At the rev-vdW-DF2 level, Ga2S5 (space group C2/m) shows a harmonic average of the effective mass of holes over crystal directions of 0.925 m_0, a GH of 15.44 GPa, a Young's modulus (Voigt–Reuss–Hill average) of 38.28 GPa, a maximum phonon frequency at Γ (simulation cell) of 399.2 cm^-1 and a polycrystalline Poisson's ratio ν (Hill average) of 0.239.

At the LDA level, ordered MgSe0.5Te0.5 (space group R-3m) shows a harmonic average of the effective mass of holes over crystal directions of 0.290 m_0, a GH of 41.38 GPa, a Young's modulus (Voigt–Reuss–Hill average) of 101.1 GPa, an elastic stiffness constant C11 of 114.3 GPa and an elastic stiffness constant C12 of 32.35 GPa.

At the r²SCAN level, BaSr2Sc2O6 (space group I4/mmm) shows a harmonic average of the effective mass of holes over crystal directions of 1.367 m_0.

At the rVV10 level, a sheet of ScOI (space group C2/m) (2 layers) shows a harmonic average of the effective mass of holes over crystal directions of 0.488 m_0.

At the LDA level, CsKMg2Sb2 (space group P4mm) shows a harmonic average of the effective mass of holes over crystal directions of 0.483 m_0.

At the MS0 level, InSbO3 (space group R-3) shows a harmonic average of the effective mass of holes over crystal directions of 1.994 m_0.

According to r2SCAN+D3(BJ)-ATM, Cs3TaO4 (space group I-42m) has a harmonic average of the effective mass of holes over crystal directions of 2.530 m_0.

At the LDA level, CaZnAs (space group C2/m) shows a harmonic average of the effective mass of holes over crystal directions of 0.809 m_0.

According to HSE, K2TlAgH4 (space group Imm2) has a harmonic average of the effective mass of holes over crystal directions of 0.440 m_0 and a 50th-percentile optical transition energy of 4.376 eV.

According to rSCAN, AlGeO3 (space group P-31m) has a harmonic average of the effective mass of holes over crystal directions of 0.686 m_0.

At the MVS level, a sheet of LiH2N (space group C2/c) (3 layers) shows a harmonic average of the effective mass of holes over crystal directions of 1.016 m_0.

At the r²SCAN level, CsPb2F5 (space group I4/mmm) shows a harmonic average of the effective mass of holes over crystal directions of 0.884 m_0.

At the GGA-PBEsol level, MgTaVO6 (space group Cm) (remark: doubtful: two programs disagree under PBEsol) shows a harmonic average of the effective mass of holes over crystal directions of 2.114 m_0.

According to HISS, a freestanding sheet of ZnPS3 (space group P-1) (1 layer) (remark: doubtful) has a harmonic average of the effective mass of holes over crystal directions of 0.706 m_0.

At the WC level, MgCd3Sn2O8 (space group Pm) (remark: doubtful) shows a harmonic average of the effective mass of holes over crystal directions of 2.589 m_0.

At the r2SCAN+D3(BJ) level, AlGa3S4F4 (space group P3m1) shows a harmonic average of the effective mass of holes over crystal directions of 1.905 m_0 and an energy relative to the composition-weighted average of GaSF and AlSF in their P3m1 forms of 0.561 meV atom⁻¹.

According to MS0, Fr3KBr2Cl2 (space group Cmmm) (remark: doubtful) has a harmonic average of the effective mass of holes over crystal directions of 1.367 m_0.

According to r2SCAN+rVV10, CoRhTe2Br2 (space group Pm) (remark: doubtful) has a harmonic average of the effective mass of holes over crystal directions of 1.922 m_0.

At the LDA level, Pb3S2Se (space group C2/c) (remark: doubtful) shows a harmonic average of the effective mass of holes over crystal directions of 0.118 m_0.

According to LDA, a freestanding sheet of HfMo2O8 (space group P-3m1) (2 layers) has a harmonic average of the effective mass of holes over crystal directions of 3.106 m_0.

At the r²SCAN level, Ti4Rh4AsP3 (space group P-43m) shows a harmonic average of the effective mass of holes over crystal directions of 0.557 m_0, a GH of 64.58 GPa, a Young's modulus (Voigt–Reuss–Hill average) of 173.2 GPa, an energy relative to the composition-weighted average of TiRhAs and TiRhP in their F-43m forms of 3.843 meV atom⁻¹, a polycrystalline Poisson's ratio ν (Hill average) of 0.341 and a polycrystalline P-wave velocity of 6.318 km/s.

At the WC level, Al2SiSe (space group I-42d) shows a harmonic average of the effective mass of holes over crystal directions of 0.565 m_0, a GH of 30.69 GPa, a Young's modulus (Voigt–Reuss–Hill average) of 79.11 GPa, an elastic stiffness constant C11 of 88.12 GPa, an elastic stiffness constant C12 of 51.45 GPa and an elastic stiffness constant C13 of 47.45 GPa.

According to PBEsol+SOC, In3GaScAlP6 (space group C2) has a harmonic average of the effective mass of holes over crystal directions of 0.421 m_0.

According to GGA-PBEsol, NaAuBr2 (space group R-3m) (remark: doubtful) has a harmonic average of the effective mass of holes over crystal directions of 1.598 m_0.

According to r2SCAN+D3(BJ), InGaTe5 (space group Cmc21) has a harmonic average of the effective mass of holes over crystal directions of 0.478 m_0 and an energy relative to the composition-weighted average of Ga2Te5 and In2Te5 in their Cmc21 forms of 3.155 meV atom⁻¹.

At the GGA-PBEsol level, Li8TeSe3O16 (space group P2) (remark: doubtful) shows a harmonic average of the effective mass of holes over crystal directions of 3.215 m_0.

According to r²SCAN, Ba2SrIn2AsP3 (space group Cm) has a harmonic average of the effective mass of holes over crystal directions of 0.637 m_0 and an energy relative to the composition-weighted average of Ba2SrIn2As4 and Ba2SrIn2P4 in their C2/m forms of 5.598 meV atom⁻¹.

At the r2SCAN+SOC level, Ba2PI (space group R-3m) shows a harmonic average of the effective mass of holes over crystal directions of 1.644 m_0.

At the LDA level, InGaAl2O6 (space group C2/c) shows a harmonic average of the effective mass of holes over crystal directions of 1.038 m_0.

According to GGA-PBEsol, Tl2CdGeSe4 (space group I-42m) has a harmonic average of the effective mass of holes over crystal directions of 0.477 m_0, a GH of 12.24 GPa, a Young's modulus (Voigt–Reuss–Hill average) of 32.36 GPa, an elastic stiffness constant C11 of 44.52 GPa, an elastic stiffness constant C12 of 20.24 GPa and an elastic stiffness constant C13 of 18.59 GPa.

According to GGA-PBEsol, RbK3ZnP2 (space group R3m) has a harmonic average of the effective mass of holes over crystal directions of 2.031 m_0, a GH of 8.10 GPa, a Young's modulus (Voigt–Reuss–Hill average) of 21.11 GPa, a maximum phonon frequency at Γ (simulation cell) of 412.0 cm^-1, an energy relative to the composition-weighted average of K4ZnP2 and Rb4ZnP2 in their R-3m forms of 2.402 meV atom⁻¹ and a polycrystalline Poisson's ratio ν (Hill average) of 0.303.

According to r²SCAN, MnPbTeO6 (space group P312) (remark: not the ground state) has a harmonic average of the effective mass of holes over crystal directions of 0.579 m_0 and a highest spin moment of any atom of 2.629 μB.